Calculations on NbCoPdSi2 (I-4m2) with DFT (r2SCAN) yield a ρ of 7.480 g/cm3, a mean NN distance of 2.416 Å, an a-axis lattice constant of 3.717 Å, a lattice parameter c of 10.11 Å and an average Pd-site bond length (4 nearest neighbors) of 2.315 Å. Calculations on BaSrLaTaO$_{6}$ (Cm, No. 8) with DFT (r2SCAN) yield a ρ of 6.785 g/cm3, a mean NN distance of 2.157 Å, an a-axis lattice constant of 10.36 Å, a b-axis lattice constant of 6.041 Å, a lattice parameter c of 6.095 Å and a lattice angle β of the conventional cell of 124.7 deg. Calculations on TaWAs$_{2}$ (Imm2, No. 44) with DFT (r2SCAN) yield a ρ of 12.74 g/cm3, a mean NN distance of 2.580 Å, an a-axis lattice constant of 3.388 Å, a b-axis lattice constant of 3.432 Å, a lattice parameter c of 11.53 Å and an average W-site bond length (6 nearest neighbors) of 2.575 Å. With DFT (r2SCAN), we obtain for BaMgAg2 (R-3m) a ρ of 5.472 g/cm3, a mean NN distance of 2.959 Å, an a-axis lattice constant of 4.835 Å, a lattice parameter c of 16.97 Å and an average Ag-site bond length (10 nearest neighbors) of 3.164 Å. With DFT (r2SCAN), we obtain for TaTiSi (Fmmm, No. 69) a ρ of 9.043 g/cm3, a mean NN distance of 2.584 Å, an a-axis lattice constant of 4.993 Å, a b-axis lattice constant of 8.645 Å, a lattice parameter c of 8.742 Å and an average Ta-site bond length (15 nearest neighbors) of 2.998 Å. With DFT (r2SCAN), we obtain for Hf$_{3}$TaN$_{3}$ (R3m, No. 160) a ρ of 13.92 g/cm3, a mean NN distance of 2.218 Å, an a-axis lattice constant of 3.171 Å, a lattice parameter c of 31.16 Å and an average Ta-site bond length (6 nearest neighbors) of 2.195 Å. With DFT (r2SCAN), we obtain for Ti$_{4}$P$_{5}$ (I4/m, No. 87) a ρ of 3.819 g/cm3, a mean NN distance of 2.460 Å, an a-axis lattice constant of 7.791 Å, a lattice parameter c of 4.961 Å and a first-shell ⟨d⟩ at the P site of 2.481 Å. With hybrid DFT (HSE06), we obtain for Mg$_{4}$Sn$_{3}$GeP$_{8}$ (P1, No. 1) a ρ of 3.315 g/cm3, a mean NN distance of 2.456 Å, an a-axis lattice constant of 6.676 Å, a b-axis lattice constant of 7.023 Å, a lattice parameter c of 8.268 Å and an average P-site bond length (4 nearest neighbors) of 2.508 Å. With DFT (r2SCAN), we obtain for LaZr$_{3}$ (Pmm2, No. 25) a ρ of 6.558 g/cm3, a mean NN distance of 3.156 Å, an a-axis lattice constant of 3.258 Å, a b-axis lattice constant of 5.351 Å, a lattice parameter c of 5.992 Å and an average La-site bond length (12 nearest neighbors) of 3.373 Å. With hybrid DFT (HSE06), we obtain for K$_{3}$RbSn$_{2}$As$_{4}$ (Cm, No. 8) a ρ of 3.510 g/cm3, a mean NN distance of 2.951 Å, an a-axis lattice constant of 15.49 Å, a b-axis lattice constant of 6.960 Å, a lattice parameter c of 7.381 Å and a lattice angle β of the conventional cell of 118.4 deg. Calculations on Ag$_{3}$Zn$_{2}$Al (Cmmm, No. 65) with DFT (r2SCAN) yield a ρ of 8.512 g/cm3, a mean NN distance of 2.722 Å and a first-shell ⟨d⟩ at the Ag site of 2.814 Å. With DFT (PBEsol), we obtain for zinc aluminum telluride (I-4, No. 82) a ρ of 4.986 g/cm3, a mean NN distance of 2.638 Å, an a-axis lattice constant of 5.966 Å, a lattice parameter c of 11.79 Å and an average Zn-site bond length (4 nearest neighbors) of 2.647 Å. Experiment gives ZnAl2Te4 (I-4) a density of 4.91 g/cm³ (chalcopyrite type, experimental density) and a = 5.904, c = 12.05 Å (defect chalcopyrite, 298 K, structure type marked uncertain).